With r2SCAN, we obtain for neutral interstitial In (In_i) in In4N3P (space group P-43m, cubic) (pure-element reservoirs, 32-atom supercell) a formation energy of 2.4 eV.
With PBEsol, we obtain for As substituting for S (4-fold site) in a sheet of HfS3 (8.33% As) a work function of 5.5 eV.
Calculations on Cd substituting for Al (CdAl) (6-fold site) in δ-Pd2Al3 (space group P-3m1, trigonal) (1 of 18 replaced) with LDA yield a density of states within about 0.4 eV of the Fermi level of 0.265 states/eV per atom.
With SevenNet-l3i5 (machine-learned potential), we obtain for cubic InN a highest zone-centre vibration of the computed cell of 554.5 cm⁻¹.
Calculations on a (110) film of NiFe (about 9 Å thick ({100} on the underlying cubic axes), with Ru for the outermost Fe) with PBE yield a largest spin moment on one atom of 2.752 μB.
Calculations on rutile HfO2 (space group P4_2/mnm, tetragonal) with HSEsol yield a theoretical band gap of 5.4 eV. When HfO2 (amorphous) is measured, the band gap is 5.7 eV (electron energy loss spectroscopy).
Calculations on Si substituting for B (SiB) (site 6 of 8) in B8N7P (space group Pm, monoclinic) (doped with 12.5% silicon) with PBE yield a density of states within about 0.4 eV of the Fermi level of 0.086 states/eV per atom.
Calculations on NbSiC2 (space group P6_3mc, hexagonal) with PBE yield a density of states within about 0.4 eV of the Fermi level of 0.400 states/eV per atom.
With PBE, we obtain for the (11-20) surface of K2HCl (space group R-3m) (4.3 Å film) a theoretical band gap of 3.1 eV.
Calculations on a neutral Br vacancy (VBr) in KSn2AsBr2 (space group P-6m2, hexagonal) (calculated in a cell of 24 atoms) with r2SCAN (remark: doubtful: the moment doesn't fit the electron count, so bands are partly filled on this k-mesh) yield a net spin moment of the cell of 0.555 μB and a largest spin moment on one atom of 0.061 μB.
With PBEsol, we obtain for RhAl3 (111) (space group Pm-3m, cubic) (slab thickness = 6.7 Å) a theoretical band gap of 0.0 eV.
Calculations on the (010) surface of Pt2SSe3 (space group Cm) (7.4 Å film) with revPBE (remark: doubtful: it includes the strain energy of another functional's geometry) yield a surface energy of 0.9 J/m².
Calculations on MoGeSi (space group I4mm, tetragonal) with SevenNet-l3i5 (machine-learned potential) yield a formation energy of -0.3 eV per atom.
With PBEsol, we obtain for the (11-20) surface of Nb2CN (space group P3m1) (8.1 Å film) a surface energy of 1.7 J/m².
Calculations on IrCo2 (001) (space group C2/c, monoclinic) (slab thickness = 10.4 Å) with PBEsol yield a density of states within about 0.2 eV of the Fermi level of 1.373 states/eV per atom, a spin polarisation near the Fermi level of -13.71 % and a largest spin moment on one atom of 1.748 μB.
Calculations on a neutral Zr vacancy (VZr) (6-fold site) in eta-Zr4Ru2N (pure-element reservoirs, 28-atom supercell) with LAK (remark: doubtful: it includes the strain energy of another functional's geometry) yield a formation energy of 2.4 eV.